Computed values

With rev-vdW-DF2//r2SCAN+rVV10, we obtain for Ta(NtBu)(NEt2)3 adsorbed on bare GaN(10-10) (coverage 0.55 per nm², intact) (remark: not checked against measurements; partly dissociated, with a bond stretched by over 18%) a binding energy to the surface (negative if bound) of -3.02 eV.

Calculations on MoH2Cp2 adsorbed on Si-terminated tetragonal MoSi2(112) precovered with 19.4 Mo per nm² (1.65 nm² cell) with RPBE//rev-vdW-DF2 (remark: the same calculation in rev-vdW-DF2 missed its lab check on clean surfaces; an adsorbate's ring lies on the surface, and has nearly left its metal; an adsorbed state may be short-lived) yield a ΔE_ads (negative for stable adsorption) of -2.27 eV.

With r2SCAN+rVV10//rev-vdW-DF2, we obtain for Ru(dmpd)2 adsorbed on Ru(10-15) precovered with 5.9 O per nm² (1.69 nm² cell, dmpd: 2,4-dimethylpentadienyl) (remark: the same calculation in rev-vdW-DF2 missed its lab check on clean surfaces; the layer rearranges into a higher form than its reference, and a lower one may exist; the search may have missed a lower arrangement of the layer) a ΔE_ads (negative for stable adsorption) of -3.38 eV.

With optB88-vdW//rev-vdW-DF2, we obtain for IrCp(CO)2 adsorbed on Ir(211) precovered with 5.5 H per nm² (1.82 nm² cell) (remark: the same calculation in rev-vdW-DF2 missed its lab check on clean surfaces; an adsorbate's ring lies on the surface, and has nearly left its metal) a ΔE_ads (negative for stable adsorption) of -3.40 eV.

Calculations on H2 adsorbate on F-modified α-cristobalite SiO2(101) (F: 4.9 nm⁻²) (coverage 0.61 per nm², intact) with rev-vdW-DF2//r2SCAN+rVV10 (remark: not checked against measurements) yield a binding energy to the surface (negative if bound) of -0.07 eV.

Calculations on atomic Cl adsorbed on Si-terminated tetragonal WSi2(112) precovered with 6.4 Br per nm² (1.24 nm² cell) with rev-vdW-DF2 (remark: this method missed its lab check on clean surfaces; the surface itself rearranges; the layer rearranges into a higher form than its reference, and a lower one may exist; the layer has a lower arrangement that the search missed) yield a ΔE_ads (negative for stable adsorption) of -3.21 eV and a shift in adsorption energy vs. the clean surface (positive if weaker) of 0.60 eV.

With r2SCAN+rVV10//rev-vdW-DF2, we obtain for Al(CH3)3 on N(CH3)2/Mo(110) at a precoverage of 4.5 N(CH3)2/nm² (1.12 nm² cell) (remark: the same calculation in rev-vdW-DF2 missed its lab check on clean surfaces) a ΔE_ads (negative for stable adsorption) of -0.51 eV.

Calculations on Al(CH3)2Cl adsorbed on Al/Ni-terminated NiAl(110) precovered with 2.4 dmap per nm² (1.64 nm² cell, dmap: 1-dimethylamino-2-propoxide) with RPBE//rev-vdW-DF2 (remark: the same calculation in rev-vdW-DF2 missed its lab check on clean surfaces; the layer has a lower arrangement that the search missed) yield a ΔE_ads (negative for stable adsorption) of 0.05 eV.